## α-gallia [R-3c], interstitial sodium atom, best-case growth conditions for incorporation, μ_Na = -1.4 eV with the elemental standard state as zero
r²SCAN with HSE06 band edges results
remark: a lower state may be missing; not checked against measurements
formation energy at the VBM for charge state +1: -0.47 eV
defect formation energy at mid-gap: 1.85 eV

## cubic dysprosium(III) oxide, aluminum atom occupying a dysprosium lattice site, 8a site, 6-fold coordinated by O, average neighbour distance 2.28 Å, at the chemical potentials giving the lowest formation energy, μ_Al = -6.92 eV and μ_Dy = -7.83 eV referenced to the elements
r²SCAN with HSE06 band edges + a polaron self-interaction correction results
remark: the guest's 4f shell is frozen; not checked against measurements
formation energy at the VBM for charge state +1: 0.74 eV

## tetragonal perovskite lead titanium oxide, tin atom occupying a titanium lattice site, best-case growth conditions for incorporation, μ_Sn = -3.41 eV and μ_Ti = -7.96 eV with the elemental standard states as zero
r²SCAN with HSE06 band edges results
remark: not checked against measurements
formation energy at the VBM for charge state 0: 0.50 eV
defect formation energy at mid-gap: 0.50 eV

## zinc(II) selenide, lanthanum atom occupying a zinc lattice site, best-case growth conditions for incorporation, μ_La = -3.31 eV and μ_Zn = -0.01 eV with the elemental standard states as zero
r²SCAN with HSE06 band edges results
remark: not converged with the cell's size; not checked against measurements
formation energy at the VBM for charge state +1: 0.48 eV
defect formation energy at mid-gap: 1.69 eV

## wurtzite AlN [P63mc], interstitial W, in the growth that favours it most, with chemical potentials relative to the elements of 0 eV for W
r²SCAN with HSE06 band edges results
remark: a lower state may be missing; an unsure finite-size correction; not checked against measurements
formation energy at the VBM for charge state +3: 2.73 eV
formation energy at the VBM for charge state +2: 4.93 eV
defect formation energy at mid-gap: 10.53 eV

## indium(III) arsenide, interstitial potassium atom, best-case growth conditions for incorporation, μ_K = -0.99 eV with the elemental standard state as zero
r²SCAN+rVV10 with HSE06 band edges results
remark: a lower state may be missing; not checked against measurements
formation energy at the VBM for charge state +1: 1.25 eV
defect formation energy at mid-gap: 1.46 eV

## rutile germanium oxide, phosphorus atom occupying an oxygen lattice site, Δμ_P = 0 eV, Δμ_O = 0 eV, relative to the elemental phases
r²SCAN with HSE06 band edges results
remark: not checked against measurements
formation energy at the VBM for charge state +2: 2.99 eV
formation energy at the VBM for charge state +1: 5.21 eV
formation energy at the VBM for charge state 0: 7.70 eV
formation energy at the VBM for charge state -1: 11.26 eV

## zinc-blende boron nitride, interstitial chromium atom, best-case growth conditions for incorporation, μ_Cr = 0 eV with the elemental standard state as zero
r²SCAN with HSE06 band edges results
remark: a lower state may be missing; not checked against measurements
formation energy at the VBM for charge state +1: 10.44 eV
formation energy at the VBM for charge state 0: 13.48 eV
formation energy at the VBM for charge state -1: 19.46 eV
formation energy at the VBM for charge state -2: 25.08 eV
defect formation energy at mid-gap: 13.33 eV

## rhombohedral IGZO [R3m], gadolinium atom occupying a zinc lattice site, best-case growth conditions for incorporation, μ_Gd = -4.96 eV and μ_Zn = -0.21 eV with the elemental standard states as zero
r²SCAN with HSE06 band edges results
remark: the guest's 4f shell is frozen; not checked against measurements
formation energy at the VBM for charge state +1: -1.83 eV
defect formation energy at mid-gap: -0.31 eV

## α-Si3N4 [P31c], Al on Si's site, on the 6c site with 4 N neighbours at a mean 1.73 Å, in the growth that favours it most, with chemical potentials relative to the elements of -2.23 eV for Al and -1.6 eV for Si
r²SCAN with HSE06 band edges results
remark: not checked against measurements
formation energy at the VBM for charge state -1: 3.12 eV
defect formation energy at mid-gap: 0.06 eV

## ZrO2 [P42/nmc], interstitial Ru, in the growth that favours it most, with chemical potentials relative to the elements of 0 eV for Ru
r²SCAN with HSE06 band edges results
remark: a lower state may be missing; an unsure finite-size correction; not checked against measurements
formation energy at the VBM for charge state +6: -9.20 eV
formation energy at the VBM for charge state +4: -6.48 eV

## α-aluminium oxide, boron atom occupying an oxygen lattice site, Δμ_i = 0 for all elements, relative to the elemental phases
HSE06 results
remark: an unsure finite-size correction; not checked against measurements
formation energy at the VBM for charge state +5: -5.84 eV